Calculated properties

r2SCAN predicts that Ge in the Si(001) surface at a strain of +1% and As chemical potential Δμ = −0.05 eV has a specific surface energy of 0.491 J m⁻², a clearing threshold in Δμ of -0.949 eV, an average surface stress of 1.96 N/m, a distance in μ from phase coexistence of 0.90 eV and an energy change on segregation of -0.0291 eV.
r2SCAN+rVV10 predicts that the (100) surface of FrPaO3 (Pm-3m) has an E_surf of 0.85 J m⁻².
r2SCAN predicts that Fe2Al (P-3m1, No. 164) has a calculated E_gap of 0.00 eV.
r2SCAN+rVV10 gives a (111)-oriented surface of ThNi (Cmcm, No. 63) a vacuum work function of 3.17 eV.
HSE06 gives CsBaBi (P4/nmm, No. 129) a calculated Eg^dir of 1.16 eV.
r2SCAN+rVV10 predicts that a (001)-oriented surface of Cs2YbCl4 (I4/mmm, No. 139) has an E_surf of 0.16 J m⁻².
r2SCAN predicts that NiPd2As2 (Ibam, No. 72) (nonmagnetic calculation) has a calculated E_gap of 0.00 eV.
r2SCAN predicts that ThRu6P4 (P-6m2, No. 187) has a density ρ of 10.20 g/cc, an energy relative to the most stable decomposition products of 9 meV per atom, a cohesive energy per atom of 6.04 eV atom⁻¹ and an electronic DOS g(EF) of 0.43 per eV per atom.
r2SCAN+rVV10 gives Ca3AsBr3 (Pm-3m, No. 221) a heat of formation of -2.05 eV atom⁻¹.
PBE predicts that ThOsSi (P4/nmm, No. 129) has a heat of formation of -0.67 eV atom⁻¹.
r2SCAN gives RbLiIn2O4 (R3m, No. 160) a density ρ of 5.85 g/cc, an energy relative to the most stable decomposition products of 28 meV per atom and a cohesive energy per atom of 4.13 eV atom⁻¹.
PBEsol gives structure no. 844100 of silicon after addition of 2 copper and 1 silicon atom(s) a relative energy (starting structure = 0) of 1.26 eV.